DFT results

[r2SCAN meta-GGA] monoclinic HfO2 (P21/c), interstitial H next to interstitial O, net spin 1 μB at charge -2 and 0 μB at charge -3, in a metastable form at charge -3 (remark: one charge is never the lowest (negative U); the pair isn't bound at some charges; the carrier changes its orbital on the way; one vibration describes it poorly; the host also self-traps holes; from an extrapolated curve; such barriers missed their lab check, and real ones can be far lower): ΔEb for h⁺ capture (Marcus), initial charge state -3 = 0.01 eV
[HISS] β-Ga2O3 (C2/m), Mg on Ga's site next to a vacancy of Ga, on the Ga site with 4 O neighbours at a mean 1.84 Å and the Ga site with 6 O neighbours at a mean 2.00 Å, net spin 2 μB at charge -2 and 1 μB at charge -3, in a metastable form at charge -2 (remark: the pair isn't bound at some charges; an unsure charge correction; the host also self-traps holes; its two charges lie on unlike sites; such barriers missed their lab check, and real ones can be far lower): ΔEb for h⁺ capture (Marcus), initial charge state -3 = 0.12 eV
[HSE06 hybrid DFT] BN (F-43m), interstitial B, net spin 0 μB at charge +1 and 1 μB at charge 0, in a metastable form at charge 0 (remark: other motions may carry the capture; such barriers missed their lab check, and real ones can be far lower): ΔEb for e⁻ capture (Marcus), initial charge state +1 = 0.18 eV
[DD-r²SCAN] silicon-I, Ru interstitial (Ru(i)), total spin moment of 1 μB in the +1 charge state and 2 μB in the 0 charge state (remark: such barriers missed their lab check, and real ones can be far lower): ΔEb for h⁺ capture (Marcus), initial charge state 0 = 0.02 eV
[HISS] rutile titanium dioxide (P42/mnm), Zn replacing Ti (Zn(Ti)), total spin moment of 1 μB in the -1 charge state and 0 μB in the -2 charge state (remark: one charge is never the lowest (negative U); depends on the cell's size; from an extrapolated curve; such barriers missed their lab check, and real ones can be far lower): ΔEb for e⁻ capture (Marcus), initial charge state -1 = 0.41 eV
[HSE06 hybrid DFT] α-Al2O3 (R-3c), Mg on Al's site next to a vacancy of O, net spin 0 μB at charge +1 and 1 μB at charge 0 (remark: such barriers missed their lab check, and real ones can be far lower): ΔEb for e⁻ capture (Marcus), initial charge state +1 = 1.09 eV, classical barrier for hole capture at charge state 0 (configuration-coordinate diagram) = 1.00 eV, ΔEb for h⁺ capture (Marcus), initial charge state 0 = 0.88 eV
[DD-r²SCAN] wurtzite gallium nitride, complex of Ca replacing Ga and a missing Ga atom (Ca(Ga)–v(Ga)), total spin moment of 2 μB in the +2 charge state and 1 μB in the +1 charge state (remark: the same atoms are lower as another defect; the carrier changes its orbital on the way; such barriers missed their lab check, and real ones can be far lower): ΔEb for e⁻ capture (Marcus), initial charge state +2 = 1.86 eV, classical barrier for hole capture at charge state +1 (configuration-coordinate diagram) = 0.00 eV, ΔEb for h⁺ capture (Marcus), initial charge state +1 = 0.00 eV
[r2SCAN meta-GGA] 4H-SiC (P63mc), P on C's site next to interstitial C, on the quasi-cubic site of C, net spin 1 μB at charge +2 and 0 μB at charge +1, in a metastable form at charge +1 (remark: the pair isn't bound at some charges; other motions may carry the capture; such barriers missed their lab check, and real ones can be far lower): ΔEb for e⁻ capture (Marcus), initial charge state +2 = 0.71 eV